- MoTiLa2N4 (space group P-6m2), neutral C_i, relative to the pure elements, supercell of 32 atoms: SevenNet-0 (machine-learned potential) formation energy 1.74 eV
- vulcanite CuTe (space group Pmmn), sheet, 2 layers: r²SCAN density of states within about 0.2 eV of the Fermi level 0.354 states/eV per atom
- calcium nitride bromide (space group R-3m), (11-20) surface plane, t_film = 3.7 Å: GGA-PBEsol electron affinity 1.84 eV
- titanium monosilicide (space group Cmmm), (010) surface plane, t_film = 8.2 Å: GGA-PBEsol work function 3.65 eV
- carbon, two-dimensional structure: PBE+D3 work function 4.38 eV
- B3 aluminum monophosphide, (110) surface plane, t_film = 5.8 Å: LDA electron affinity 5.39 eV
- Rh3Ru7 (space group P-6m2), Pt_Rh (next to 12 Rh), 16.7% Pt-doped: GGA-PBEsol density of states within about 0.4 eV of the Fermi level 0.999 states/eV per atom
- ZnMgO2 (space group P3m1), Cu_Zn (site 2 of 2), site fraction 1/8: GGA-PBEsol net spin moment of the cell 1 μB, largest spin moment on one atom 0.557 μB
- Cu2SrO3 (space group Cmmm): GGA-PBEsol density of states within about 0.2 eV of the Fermi level 0.307 states/eV per atom
- Sn2TaS3Se3, neutral V_Sn (next to 2 S and 4 Se) in a sheet, relative to the pure elements, supercell of 27 atoms: r²SCAN (remark: doubtful: it includes the strain energy of another functional's geometry) formation energy 2.34 eV
- zinc-blende gallium monoarsenide (space group F-43m), neutral As_Ga, 32-atom host supercell: LDA computed gap between filled and empty levels 0.109 eV
- Zn2MgS3 (space group Cm): HSE06@PBE computed widest gap near the Fermi level 3.359 eV, computed gap between filled and empty levels 3.359 eV
- Zr4AlPb (space group P-6m2): GGA-PBEsol lattice constant a 4.982 Å, lattice constant c 5.886 Å, density 7.863 g/cm³, mean distance to the nearest neighbour 2.875 Å, shortest distance between two atoms 2.872 Å
- SnCuO2 (space group P4mm), neutral Cu-on-Sn antisite, 32-atom cell, from the pure elements: PBE+D3(BJ) formation energy 1.96 eV
- TiHfBN (space group R3m), Se_B, 25% Se-doped: GGA-PBE lattice constant a 3.290 Å, lattice constant c 15.98 Å, mean distance from the doped site to its 6 nearest neighbours 2.487 Å, change in volume per atom 6.597 %
- Ti2Ag (space group I4/mmm), Pt substituting for Ag, 1 in 9: GGA-PBEsol substitution energy -1.61 eV